Computed values

* yttrium vanadium oxide Y$_3$VO$_7$ (space group C222$_1$), (011) facet, O-terminated, with O, O and 3 O beneath: DFT-r2SCAN calculated gap at face 1.68 eV
* Sm-Au-Bi compound Sm$_3$Au$_3$Bi$_4$ (space group I-43d), Au$_{\mathrm{i}}$: DFT-HSE06 (remark: 4f levels left out) transition level above valence band (+1/0) 0.77 eV, transition level below conduction band (+1/0) 0.00 eV
* La4CuO7 (space group C2/m), Cu and La on each other's sites, charge: 0: DFT-r2SCAN (remark: ends as another defect, in which an exchanged atom lies far from the site that it was given) energy to exchange two nearby atoms 1.66 eV
* Ag$_2$Al$_2$Te$_3$S (space group C2), V$_{\mathrm{S}}$, in the growth environment that most promotes this defect: r2SCAN+rVV10 with HSE06 band edges formation energy with Fermi level at valence band top (charge +2) 1.15 eV, formation energy with Fermi level at valence band top (charge 0) 1.51 eV, formation energy with Fermi level at valence band top (charge -1) 3.13 eV, formation energy with Fermi level at valence band top (charge -2) 5.17 eV